Simulation summary

| Formula | Space group | Case | Method | Result |
|---|---|---|---|---|
| Tb2Co2In | Cmmm | (010) slab | r²SCAN | ΔE_ads of undissociated H2 at the r²SCAN level -0.09 eV |
| AuO | C2/m | - | r²SCAN | volume 16 Å³/atom |
| Ni15Zn4Al | P4/mmm | - | r²SCAN | ρ 8.82 g/cm³; energy above the lowest-energy combination of other phases 18 meV per atom; atomization energy per atom 4.13 eV/atom; electronic DOS g(EF) 0.63 per eV per atom |
| Y7Pt2Se2 | Imm2 | - | r²SCAN | computed Eg 0.0 eV |